DFT results

Q: What does r2SCAN+rVV10 give for monoclinic Cs3 P2 S8 Sm1 (space group P2<sub>1</sub>/c, no. 14)?
A: The density of states effective mass for electrons is 1.4 m_0, the effective density of states in the conduction band at 300 K is 4e+19 per cm³, the E<sub>CB2</sub> − E<sub>CB1</sub> is 0.00 eV, the effective mass of a hole (m*<sub>h</sub>) is 2.0 m_0, the hole DOS effective mass is 3.3 m_0 and the effective density of states at the valence band edge at 300 K is 1.5e+20 per cm³.

Q: What does DFT (r2SCAN) give for monoclinic lithium monophosphide (LiP) (space group P2<sub>1</sub>/c, no. 14)?
A: The E(VB) − E(VB−1) is 0.24 eV.

Q: What does hybrid DFT (HSE06) give for K2PtI2Br4 (space group I4/mmm)?
A: The theoretical direct gap E<sub>g</sub>^dir is 1.54 eV, the theoretical SOC-corrected band gap is 1.24 eV and the theoretical lowest direct energy gap with spin–orbit effects is 1.56 eV.

Q: What does DFT (r2SCAN) give for tetragonal intermetallic YMg<sub>4</sub>Pt<sub>2</sub> (space group P4<sub>2</sub>/mnm, no. 136)?
A: The R at λ = 450 nm is 60 %, the R at λ = 550 nm is 66 %, the R at λ = 633 nm is 62 % and the R at λ = 650 nm is 63 %.

Task: estimate the GW (G₀W₀@r2SCAN) result for trigonal magnesium vanadium oxide (Mg<sub>2</sub>VO<sub>3</sub>) (space group P-3m1, no. 164).
Answer: theoretical VBM–CBM gap 2.92 eV

Q: What does r2SCAN+rVV10 give for monoclinic Ge1 Te6 V1 (space group C2/m, no. 12)?
A: The mean Bader atomic volume of germanium is 18.6 Å3, the mean Bader atomic volume of vanadium is 11.3 Å3 and the mean Bader atomic volume of tellurium is 34.2 Å3.

Task: estimate the DFT (r2SCAN) result for orthorhombic chromium rhodium germanide (Cr<sub>5</sub>Rh<sub>6</sub>Ge) (space group Immm, no. 71).
Answer: N_3d(E<sub>F</sub>) of Cr in states/(eV·Cr atom) 0.77, N_4d(E<sub>F</sub>) of Rh in states/(eV·Rh atom) 0.56, N_4s(E<sub>F</sub>) of Ge in states/(eV·Ge atom) 0.053 and N_4p(E<sub>F</sub>) of Ge in states/(eV·Ge atom) 0.25

Task: estimate the r2SCAN+rVV10 result for HfZrBiSb (space group P-3m1).
Answer: mean Bader atomic volume of hafnium 16.5 Å3, mean Bader atomic volume of zirconium 16.6 Å3, mean Bader atomic volume of bismuth 34.9 Å3 and mean Bader atomic volume of antimony 32.5 Å3

Task: estimate the DFT (r2SCAN) result for Fr2K4Zn2O5 (space group C2/m).
Answer: theoretical VBM–CBM gap 1.96 eV

Q: What does r2SCAN+rVV10 give for monoclinic O2 Rb6 Se1 (space group C2/m, no. 12)?
A: The density of states effective mass for electrons is 0.39 m_0, the effective density of states in the conduction band at 300 K is 6.2e+18 per cm³, the E<sub>CB2</sub> − E<sub>CB1</sub> is 1.51 eV, the effective mass of a hole (m*<sub>h</sub>) is 7.1 m_0, the hole DOS effective mass is 12 m_0 and the effective density of states at the valence band edge at 300 K is 1e+21 per cm³.

Task: estimate the DFT (r2SCAN) result for orthorhombic intermetallic Sr<sub>3</sub>Au<sub>2</sub>Zn<sub>9</sub> (space group Immm, no. 71).
Answer: N_4d(E<sub>F</sub>) of Sr in states/(eV·Sr atom) 0.57, N_5d(E<sub>F</sub>) of Au in states/(eV·Au atom) 0.052 and N_3d(E<sub>F</sub>) of Zn in states/(eV·Zn atom) 0.005

Task: estimate the DFT (r2SCAN) result for Ca2HfPt4Ge3 (space group P-4m2).
Answer: plasma frequency 3.18 eV, v<sub>F</sub>,rms 3.71 ×10⁵ m/s, ρ·λ 20.0 ×10⁻¹⁶ Ω m², plasma frequency along the direction where it is lowest 3.05 eV, ω<sub>p</sub>,max 3.25 eV and ρ<sub>0λ</sub> along the best axis 18.7 ×10⁻¹⁶ Ω m²

Q: What does DFT (r2SCAN) give for YZr2Ir2In3 (space group Amm2)?
A: The interband part of Im ε(ω) at a photon energy of 0.5 eV is 68, the interband part of Im ε(ω) at a photon energy of 0.75 eV is 46, the interband part of Im ε(ω) at a photon energy of 1 eV is 37, the interband part of Im ε(ω) at a photon energy of 1.25 eV is 35, the interband part of Im ε(ω) at a photon energy of 1.5 eV is 31 and the interband part of Im ε(ω) at a photon energy of 2 eV is 22.

Q: What does DFT (r2SCAN) give for Heusler Fe<sub>2</sub>VAl?
A: The density of states effective mass for electrons is 0.86 m_0, the effective density of states in the conduction band at 300 K is 2e+19 per cm³, the E<sub>CB2</sub> − E<sub>CB1</sub> is 0.49 eV, the effective mass of a hole (m*<sub>h</sub>) is 1.0 m_0, the hole DOS effective mass is 1.9 m_0 and the effective density of states at the valence band edge at 300 K is 6.8e+19 per cm³.

Q: What does DFT (r2SCAN) give for Ba4Ti3O10 (space group I4/mmm)?
A: The Ba 5p orbital occupancy per atom is 5.9, the centroid of the occupied Ba 5p PDOS (E<sub>VBM</sub> = 0) is -10.36 eV, the Ti 3d orbital occupancy per atom is 2.0, the centroid of the occupied Ti 3d PDOS (E<sub>VBM</sub> = 0) is -2.91 eV, the O 2p orbital occupancy per atom is 5.1 and the centroid of the occupied O 2p PDOS (E<sub>VBM</sub> = 0) is -1.93 eV.

Task: estimate the r2SCAN+rVV10 result for triclinic C<sub>10</sub>H<sub>9</sub>BrN<sub>4</sub>S (space group P-1, no. 2).
Answer: mean Bader atomic volume of carbon 9.8 Å3, mean Bader atomic volume of hydrogen 6.0 Å3, mean Bader atomic volume of nitrogen 13.1 Å3, mean Bader atomic volume of sulfur 30.5 Å3 and mean Bader atomic volume of bromine 35.5 Å3

Task: estimate the DFT (r2SCAN) result for La5Ni2Ga3 (space group Cmcm).
Answer: principal EFG component V<sub>zz</sub> at the Ni site 7.98 ×10²¹ V/m², EFG asymmetry parameter η at the Ni site 0.07, abs(C<sub>Q</sub>) for Ni 31.3 MHz and max. NQR freq. (Ni) 15.7 MHz

Task: estimate the DFT (r2SCAN) result for tetragonal intermetallic ZrNi<sub>12</sub>Al<sub>3</sub> (space group P4/mmm, no. 123).
Answer: first-neighbor distance r(Ni–Al) 2.48 Å, minimum Ni–Ni interatomic distance 2.48 Å and first-neighbor distance r(Zr–Ni) 2.55 Å

Task: estimate the DFT (r2SCAN) result for tetragonal magnesium protactinium oxide (MgPa<sub>4</sub>O<sub>10</sub>) (space group I4/m, no. 87).
Answer: principal EFG component V<sub>zz</sub> at the Mg site 0.02 ×10²¹ V/m²

Q: What does DFT (r2SCAN) give for cubic Ba2 Cd1 O6 Po1 (space group Fm-3m, no. 225)?
A: The average Ba Bader charge is 1.62 e, the average Cd Bader charge is 1.40 e, the average Po Bader charge is 2.97 e and the average O Bader charge is -1.27 e.

Task: estimate the r2SCAN+rVV10 result for Tl2PuBrCl4 (space group R-3m).
Answer: mean Bader atomic volume of thallium 32.9 Å3, mean Bader atomic volume of plutonium 19.9 Å3, mean Bader atomic volume of bromine 39.0 Å3 and mean Bader atomic volume of chlorine 29.8 Å3

Q: What does DFT (r2SCAN) give for triclinic B2 Ca1 O8 Si2 (space group P-1, no. 2)?
A: The m<sub>e</sub>* at 12° from [11−1] is 0.71 m_0, the m<sub>e</sub>* at 25° from [111] is 1.1 m_0 and the m<sub>e</sub>* at 19° from [1−10] is 1.3 m_0.

Q: What does DFT (r2SCAN) give for Pr5Ru19P12 (space group P-62m)?
A: The D(E<sub>F</sub>) is 0.45 per eV per atom.

Q: What does r2SCAN+U give for orthorhombic Ge1 Ni1 O4 Zn1 (space group Cmcm, no. 63)?
A: The density of states effective mass for electrons is 0.30 m_0, the effective density of states in the conduction band at 300 K is 4.1e+18 per cm³, the separation between the lowest conduction band and the next one of the same spin is 1.62 eV, the effective mass of a hole (m*<sub>h</sub>) is 2.3 m_0, the hole DOS effective mass is 2.3 m_0 and the effective density of states at the valence band edge at 300 K is 8.7e+19 per cm³.

Task: estimate the DFT (r2SCAN) result for tetragonal intermetallic TiCo<sub>4</sub>Ga<sub>3</sub> (space group I4/mmm, no. 139).
Answer: R at λ = 450 nm 52 %, R at λ = 550 nm 50 %, R at λ = 633 nm 48 % and R at λ = 650 nm 47 %

Task: estimate the r2SCAN+U result for cubic silver copper cobalt oxide (AgCu<sub>3</sub>Co<sub>4</sub>O<sub>12</sub>) (space group Im-3, no. 204).
Answer: N_4d(E<sub>F</sub>) of Ag in states/(eV·Ag atom) 1.71, N_3d(E<sub>F</sub>) of Cu in states/(eV·Cu atom) 0.076, N_3d(E<sub>F</sub>) of Co in states/(eV·Co atom) 0.36 and N_2p(E<sub>F</sub>) of O in states/(eV·O atom) 0.59

Task: estimate the DFT (r2SCAN) result for orthorhombic sodium copper cadmium fluoride (NaCuCd<sub>2</sub>F<sub>8</sub>) (space group Cmmm, no. 65).
Answer: magnetization M 0.00 μB per atom

Task: estimate the DFT (r2SCAN) result for BaAu3Al2 (space group Cmcm).
Answer: plasma frequency 3.48 eV, v<sub>F</sub>,rms 4.77 ×10⁵ m/s, ρ·λ 21.3 ×10⁻¹⁶ Ω m², plasma frequency along the direction where it is lowest 2.86 eV, ω<sub>p</sub>,max 3.76 eV and ρ<sub>0λ</sub> along the best axis 17.4 ×10⁻¹⁶ Ω m²

Task: estimate the DFT (r2SCAN) result for orthorhombic B3 Ba5 F1 O9 (space group Pnma, no. 62).
Answer: electron effective mass along a 0.53 m_0, m<sub>e</sub>*[010] 0.67 m_0 and m<sub>e</sub>* along c 0.67 m_0

Task: estimate the DFT (r2SCAN) result for orthorhombic intermetallic HfCoIn (space group Cmcm, no. 63).
Answer: total DOS at the Fermi energy calculated with SOC 0.39 per eV per atom

Q: What does DFT (r2SCAN) give for trigonal Eu1 Ga2 O8 Si2 (space group P-3, no. 147)?
A: The Eu magnetic moment is 6.81 μB.

Q: What does DFT (r2SCAN) give for Sc5TiAl6 (space group Immm)?
A: The average Sc Bader charge is 1.27 e, the average Ti Bader charge is 0.77 e and the average Al Bader charge is -1.18 e.